First-principles data

Within AM05, a (1 1 0) slab of tetragonal NiCoFe$_{2}$ (space group P4/mmm) (8.2 Å thin film) is found to have a magnetization M of 2.0 μB per atom.